Simulation summary

Formula; Symmetry; Case; Theory; Remark; Result
the reaction Al(CH2CHCH2)Cl* → AlCl* + CH2CHCH2* on Al/Ni-terminated NiAl(110); -; -; optB88-vdW//rev-vdW-DF2; this method puts whole depositions too far uphill; reaction energy (each species adsorbed separately) 0.32 eV
a-HfO2 slab with 6.7 surface OH per nm²; -; "reaction C4H9S* + H2O → BuSH + OH* at a full inhibitor layer of butanethiol (bound by BuSH + OH* → C4H9S* + H2O; 3.3 per nm²), 1.19 nm² periodic slab, gas held at 10 Pa"; transition-state theory on HSE06-D3(BJ)//r2SCAN+rVV10; "r2SCAN+rVV10 missed its lab check on layers' densities and losses; an upper limit; from a constrained structure, not a true saddle; one patch of a glass that a learned potential made; with estimated vibrations"; "log10 of the net rate per site in s⁻¹, ignoring competing reactions (150 °C) -2.4; log10 of the net rate per site in s⁻¹, ignoring competing reactions (250 °C) -1.3; log10 of the net rate per site in s⁻¹, ignoring competing reactions (350 °C) -0.6; log10 of the net rate per site in s⁻¹, ignoring competing reactions (450 °C) 0.0"
hafnium monosilicide; Pnma; 0.2 atomic percent excess silicon; RPBE + transition-state theory with r2SCAN vibrations; "the same calculation in r2SCAN missed its lab check on diffusion in compounds; a lower path may exist"; "Arrhenius activation energy at 300 °C of the net-transport (not tracer) diffusivity of whole formula units (along b) 3.82 eV; log10 of the net-transport (not tracer) diffusivity of whole formula units in cm²/s at 100 °C (along b) -54.0; log10 of the net-transport (not tracer) diffusivity of whole formula units in cm²/s at 300 °C (along b) -36.3; log10 of the net-transport (not tracer) diffusivity of whole formula units in cm²/s at 400 °C (along b) -31.2"
Ru-doped Cu(100) (one substitutional dopant, site 5.4 Å below the surface); -; -; RPBE on rescaled rev-vdW-DF2 geometries; the same calculation in rev-vdW-DF2 missed its lab check on pure metals; substitution energy (Ru taken from solid Ru, Cu returned to solid Cu) 0.93 eV
gallium phosphide; -; Sn_P; DD-RSH-CAM; this method missed its lab check on levels; "zero phonon line (electron capture at charge 0) 1.50 eV; relaxation energy (electron capture at charge 0) 0.29 eV; mean phonon energy (electron capture at charge 0) 32 meV; lower bound on the Huang Rhys factor (electron capture at charge 0) 9.0; classical barrier to nonradiative capture (electron capture at charge 0) 1.28 eV; emission peak if radiative (electron capture at charge 0) 1.21 eV"
Pca2₁ Hf0.5Zr0.5O2 with 3.12% Ca on cation sites, compensated by vacancies on 1.56% of O sites; -; (001) thin film, in-plane biaxial strain +2%, one Zr16Hf15CaO63 quasirandom supercell, homogeneous ferroelectric switching with the path passing through the tetragonal polymorph; r2SCAN+rVV10; the tetragonal structure is no minimum here, so the path may pass by others; "mean travel of the anions relative to the cations 0.491 Å; effective charge of an anion over its travel -1.88 e"
gaseous Zr(NMe2); -; name: (dimethylamido)zirconium; ωB97M-V//ωB97X-D3(BJ); -; "Zr 4d share of the extra electron's orbital in the relaxed anion 97 %; root-mean-square radius of the extra electron's orbital in the relaxed anion 1.5 Å"
Σ79 (10 7 3)[-111] symmetric tilt grain boundary in bcc Mo; -; -; r2SCAN meta-GGA; not checked against measurements; work of separation 4.34 J/m²